First-principles data

Within ωB97M-V//ωB97X-D3(BJ), an intermediate of the gas-phase ligand exchange WF6 + BCl3 → WClF5 + BCl2F (singlet, with both the old and the new bonds) (remark: not checked against measurements) is found to have a relative enthalpy at 298 K (vs. separated reactants) of 57.3 kJ mol⁻¹.
the reactant complex of the gas-phase ligand exchange Pt(CH3)2(cod) + AlH3 → PtH(CH3)(cod) + AlH2(CH3) (singlet; cod: 1,5-cyclooctadiene) was studied in r2SCAN-D4//ωB97X-D3(BJ) (remark: not checked against measurements), where its relative enthalpy at 298 K (vs. separated reactants) equals -70.7 kJ mol⁻¹.
Within PW6B95-D3(BJ)//ωB97X-D3(BJ), the reactant complex of the gas-phase protolysis MoO2Br2 + CH3CH(CH3)OH → MoO2(CH3CH(CH3)O)Br + HBr (in the singlet electronic state) (remark: not checked against measurements) is found to have a relative enthalpy at 298 K (vs. separated reactants) of -47.3 kJ mol⁻¹.
the post-reaction complex of the abstraction NbCl5 + CH3 → NbCl4 + CH3Cl in the gas phase (spin doublet) was studied in PBE0-D3(BJ)//ωB97X-D3(BJ) (remark: not checked against measurements), where its relative enthalpy at 298 K (vs. separated reactants) equals -99.5 kJ mol⁻¹.
Within PBE0-D3(BJ)//ωB97X-D3(BJ), the pre-reactive complex in the gas-phase reaction of MoO2Br2 with Si(OCH3)(OSiH3)3 to give MoO2(CH3O)Br and SiBr(OSiH3)3 (singlet; second reactant: a molecular model of a methoxy group; surface modeled: silica) (remark: not checked against measurements) is found to have a relative enthalpy at 298 K (vs. separated reactants) of -44.3 kJ mol⁻¹.
an intermediate of the gas-phase ligand exchange Ir(acac)(CO)2 + BCl3 → IrCl(CO)2 + BCl2OC(CH3)(CHC(CH3)(O)) (singlet, with both the old and the new bonds; acac: acetylacetonate) was studied in r2SCAN-D4//ωB97X-D3(BJ) (remark: not checked against measurements), where its relative enthalpy at 298 K (vs. separated reactants) equals -7.4 kJ mol⁻¹.
an intermediate of the gas-phase ligand exchange Al(CH3CH(CH3)O)(CH3)2 + BH3 → AlH(CH3CH(CH3)O)(CH3) + BH2CH3 (singlet, with both the reactant and the product bonds) was studied in PW6B95-D3(BJ)//ωB97X-D3(BJ) (remark: not checked against measurements), where its relative enthalpy at 298 K (vs. separated reactants) equals -134.7 kJ mol⁻¹.
Within PW6B95-D3(BJ)//ωB97X-D3(BJ), the pre-reactive complex in the gas-phase reaction of NbCl5 with HN(CH3)2 forming Nb(N(CH3)2)Cl4 and HCl (in the singlet electronic state) (remark: not checked against measurements) is found to have a relative enthalpy at 298 K (vs. separated reactants) of -118.1 kJ mol⁻¹.